DFT results

## Sc$_4$InC$_2$Bi (P-6m2, No. 187)
r2SCAN results
states at the Fermi level per eV per atom of its element (Sc 3d): 0.54
states at the Fermi level per eV per atom of its element (In 5s): 0.057
states at the Fermi level per eV per atom of its element (In 5p): 0.32
states at the Fermi level per eV per atom of its element (C 2p): 0.019
states at the Fermi level per eV per atom of its element (Bi 6s): 0.014
states at the Fermi level per eV per atom of its element (Bi 6p): 0.28

## Ca$_3$Ag$_2$AuIn$_3$ (P-62m, No. 189)
r2SCAN results
states at the Fermi level per eV per atom of its element (Ca 3d): 0.53
states at the Fermi level per eV per atom of its element (Ag 4d): 0.038
states at the Fermi level per eV per atom of its element (Au 5d): 0.088
states at the Fermi level per eV per atom of its element (In 5s): 0.037
states at the Fermi level per eV per atom of its element (In 5p): 0.71

## CaFeRuB$_2$ (I-4m2, No. 119)
r2SCAN results
states at the Fermi level per eV per atom of its element (Ca 3d): 0.070
states at the Fermi level per eV per atom of its element (Fe 3d): 0.53
states at the Fermi level per eV per atom of its element (Ru 4d): 0.25
states at the Fermi level per eV per atom of its element (B 2p): 0.072

## UPu$_3$P$_4$ (Pm-3m, No. 221)
r2SCAN results
states at the Fermi level per eV per atom of its element (U 6d): 0.21
states at the Fermi level per eV per atom of its element (U 5f): 1.40
states at the Fermi level per eV per atom of its element (Pu 6d): 0.14
states at the Fermi level per eV per atom of its element (Pu 5f): 1.42
states at the Fermi level per eV per atom of its element (P 3p): 0.058

## Ba2Au2In3 (C2/m)
r2SCAN results
states at the Fermi level per eV per atom of its element (Ba 5d): 0.73
states at the Fermi level per eV per atom of its element (Au 5d): 0.097
states at the Fermi level per eV per atom of its element (In 5s): 0.071
states at the Fermi level per eV per atom of its element (In 5p): 0.54

## Ni$_3$SnSe$_2$S$_2$ (C2, No. 5)
r2SCAN results
states at the Fermi level per eV per atom of its element (Ni 3d): 0.63
states at the Fermi level per eV per atom of its element (Sn 5s): 0.042
states at the Fermi level per eV per atom of its element (Sn 5p): 0.061
states at the Fermi level per eV per atom of its element (Se 4p): 0.17
states at the Fermi level per eV per atom of its element (S 3p): 0.11

## Ta$_2$NiGe (P2$_1$/m, No. 11)
r2SCAN results
states at the Fermi level per eV per atom of its element (Ta 5d): 0.83
states at the Fermi level per eV per atom of its element (Ni 3d): 0.84
states at the Fermi level per eV per atom of its element (Ge 4s): 0.008
states at the Fermi level per eV per atom of its element (Ge 4p): 0.15

## antiperovskite Mn$_3$PtN (Pm-3m, No. 221)
r2SCAN results
states at the Fermi level per eV per atom of its element (Mn 3d): 0.37
states at the Fermi level per eV per atom of its element (Pt 5d): 0.24
states at the Fermi level per eV per atom of its element (N 2p): 0.069

## TaPt$_6$Cu (P4/mmm, No. 123)
r2SCAN results
states at the Fermi level per eV per atom of its element (Ta 5d): 0.36
states at the Fermi level per eV per atom of its element (Pt 5d): 0.82
states at the Fermi level per eV per atom of its element (Cu 3d): 0.44

## CaIrGe$_2$ (Cmcm, No. 63)
r2SCAN results
states at the Fermi level per eV per atom of its element (Ca 3d): 0.30
states at the Fermi level per eV per atom of its element (Ir 5d): 0.44
states at the Fermi level per eV per atom of its element (Ge 4s): 0.049
states at the Fermi level per eV per atom of its element (Ge 4p): 0.35

## Hf (P6$_3$/mmc, No. 194)
r2SCAN results
states at the Fermi level per eV per atom of its element (Hf 5d): 0.94

## BaSrIrGe (R3m, No. 160)
r2SCAN+rVV10 results
states at the Fermi level per eV per atom of its element (Ba 5d): 0.77
states at the Fermi level per eV per atom of its element (Sr 4d): 0.63
states at the Fermi level per eV per atom of its element (Ir 5d): 0.83
states at the Fermi level per eV per atom of its element (Ge 4s): 0.072
states at the Fermi level per eV per atom of its element (Ge 4p): 0.71

## Ba2Ni3CuSi2 (P3m1)
r2SCAN results
states at the Fermi level per eV per atom of its element (Ba 5d): 0.56
states at the Fermi level per eV per atom of its element (Ni 3d): 0.66
states at the Fermi level per eV per atom of its element (Cu 3d): 0.12
states at the Fermi level per eV per atom of its element (Si 3p): 0.47

## Er$_3$Os$_4$Ge$_{13}$ (Pm-3n, No. 223)
r2SCAN results
states at the Fermi level per eV per atom of its element (Er 5d): 0.28
states at the Fermi level per eV per atom of its element (Os 5d): 0.43
states at the Fermi level per eV per atom of its element (Ge 4s): 0.027
states at the Fermi level per eV per atom of its element (Ge 4p): 0.25

## ScNi9Zn2 (P4/mmm)
r2SCAN results
states at the Fermi level per eV per atom of its element (Sc 3d): 0.29
states at the Fermi level per eV per atom of its element (Ni 3d): 0.69
states at the Fermi level per eV per atom of its element (Zn 3d): 0.026

## Sc$_8$SbAs$_3$Te$_4$ (R-3m, No. 166)
r2SCAN results
states at the Fermi level per eV per atom of its element (Sc 3d): 0.82
states at the Fermi level per eV per atom of its element (Sb 5s): 0.003
states at the Fermi level per eV per atom of its element (Sb 5p): 0.073
states at the Fermi level per eV per atom of its element (As 4s): 0.005
states at the Fermi level per eV per atom of its element (As 4p): 0.046
states at the Fermi level per eV per atom of its element (Te 5s): 0.004

## tulameenite (FePt$_2$Cu)
r2SCAN results
states at the Fermi level per eV per atom of its element (Fe 3d): 0.45
states at the Fermi level per eV per atom of its element (Pt 5d): 0.16
states at the Fermi level per eV per atom of its element (Cu 3d): 0.099

## Rh4CuZn3 (I4/mmm)
r2SCAN results
states at the Fermi level per eV per atom of its element (Rh 4d): 1.43
states at the Fermi level per eV per atom of its element (Cu 3d): 0.91
states at the Fermi level per eV per atom of its element (Zn 3d): 0.032

## La2CuCdAs2O2 (P-4m2)
r2SCAN results
states at the Fermi level per eV per atom of its element (La 5d): 0.055
states at the Fermi level per eV per atom of its element (La 4f): 0.022
states at the Fermi level per eV per atom of its element (Cu 3d): 0.28
states at the Fermi level per eV per atom of its element (Cd 4d): 0.025
states at the Fermi level per eV per atom of its element (As 4s): 0.007
states at the Fermi level per eV per atom of its element (As 4p): 0.58

## Zr$_2$CoRh (Pmn2$_1$, No. 31)
r2SCAN results
states at the Fermi level per eV per atom of its element (Zr 4d): 0.53
states at the Fermi level per eV per atom of its element (Co 3d): 0.35
states at the Fermi level per eV per atom of its element (Rh 4d): 0.16

## La$_2$Ni$_2$Rh (Immm, No. 71)
r2SCAN results
states at the Fermi level per eV per atom of its element (La 5d): 0.70
states at the Fermi level per eV per atom of its element (La 4f): 0.085
states at the Fermi level per eV per atom of its element (Ni 3d): 0.72
states at the Fermi level per eV per atom of its element (Rh 4d): 0.60

## SrCrIn$_5$ (P4/mmm, No. 123)
r2SCAN results
states at the Fermi level per eV per atom of its element (Sr 4d): 0.37
states at the Fermi level per eV per atom of its element (Cr 3d): 0.43
states at the Fermi level per eV per atom of its element (In 5s): 0.069
states at the Fermi level per eV per atom of its element (In 5p): 0.29

## YNb$_2$Si$_2$ (I4/mmm, No. 139)
r2SCAN results
states at the Fermi level per eV per atom of its element (Y 4d): 0.50
states at the Fermi level per eV per atom of its element (Nb 4d): 0.45
states at the Fermi level per eV per atom of its element (Si 3p): 0.069

## Nb$_6$VFe (I4/mmm, No. 139)
r2SCAN results
states at the Fermi level per eV per atom of its element (Nb 4d): 0.71
states at the Fermi level per eV per atom of its element (V 3d): 0.97
states at the Fermi level per eV per atom of its element (Fe 3d): 0.62

## La6AlSe5 (C2/m)
r2SCAN+rVV10 results
states at the Fermi level per eV per atom of its element (La 5d): 0.63
states at the Fermi level per eV per atom of its element (La 4f): 0.13
states at the Fermi level per eV per atom of its element (Al 3p): 0.40
states at the Fermi level per eV per atom of its element (Se 4p): 0.063

## Ba5Y (P4/mmm)
r2SCAN results
states at the Fermi level per eV per atom of its element (Ba 5d): 0.75
states at the Fermi level per eV per atom of its element (Y 4d): 1.19

## SrCo2Ga (P63/mmc)
r2SCAN results
states at the Fermi level per eV per atom of its element (Sr 4d): 0.13
states at the Fermi level per eV per atom of its element (Co 3d): 0.37
states at the Fermi level per eV per atom of its element (Ga 4s): 0.023
states at the Fermi level per eV per atom of its element (Ga 4p): 0.36

## LaAu$_2$Al$_3$ (C2/m, No. 12)
r2SCAN results
states at the Fermi level per eV per atom of its element (La 5d): 0.67
states at the Fermi level per eV per atom of its element (La 4f): 0.071
states at the Fermi level per eV per atom of its element (Au 5d): 0.069
states at the Fermi level per eV per atom of its element (Al 3p): 0.25

## WCrB (Pmma, No. 51)
r2SCAN results
states at the Fermi level per eV per atom of its element (W 5d): 0.27
states at the Fermi level per eV per atom of its element (Cr 3d): 0.81
states at the Fermi level per eV per atom of its element (B 2p): 0.061

## Sc$_8$CSe$_4$S$_3$ (R-3m, No. 166)
r2SCAN results
states at the Fermi level per eV per atom of its element (Sc 3d): 0.66
states at the Fermi level per eV per atom of its element (C 2p): 0.039
states at the Fermi level per eV per atom of its element (Se 4p): 0.065
states at the Fermi level per eV per atom of its element (S 3p): 0.035

## TiTaBi (P4/nmm, No. 129)
r2SCAN+rVV10 results
states at the Fermi level per eV per atom of its element (Ti 3d): 1.22
states at the Fermi level per eV per atom of its element (Ta 5d): 0.62
states at the Fermi level per eV per atom of its element (Bi 6s): 0.028
states at the Fermi level per eV per atom of its element (Bi 6p): 0.35

## BaMg$_2$ZnGe (I4mm, No. 107)
r2SCAN results
states at the Fermi level per eV per atom of its element (Ba 5d): 0.57
states at the Fermi level per eV per atom of its element (Zn 3d): 0.005
states at the Fermi level per eV per atom of its element (Ge 4s): 0.027
states at the Fermi level per eV per atom of its element (Ge 4p): 0.34